DFT results

Within r2SCAN meta-GGA, HfTi2 (P6/mmm) is found to have a L* (CIELAB colour) of 81, a colour parameter a* of 0.00, a b* of 4 and a chroma (C*ab) of 4.

Sc5Hf (C2/m) was studied in r2SCAN meta-GGA, where its number of electrons per f.u. not assigned to any atom equals 0.30.

Ba2Ca3Sb4 (P21/c) was studied in r²SCAN+rVV10, where its elastic stiffness C11 equals 63.9 GPa, its elastic stiffness C12 equals 23.8 GPa, its elastic stiffness C13 equals 24.5 GPa, its elastic stiffness C22 equals 59.7 GPa, its elastic stiffness C23 equals 18.0 GPa and its elastic stiffness C33 equals 68.7 GPa.

Within r²SCAN+rVV10, Fr2Li2P2Se6 (C2/m) is found to have a ⟨V_Bader⟩(Fr) of 43.6 Å3, a ⟨V_Bader⟩(Li) of 4.0 Å3, a ⟨V_Bader⟩(P) of 14.8 Å3 and a ⟨V_Bader⟩(Se) of 39.5 Å3.